DFT results

InHf4C2Sb in P-6m2, at 2.5 GPa | WC (remark: doubtful: the average over energy may be far from the value at the Fermi level itself, and can even change the other way) | density of states within about 0.2 eV of the Fermi energy 0.338 states/eV per atom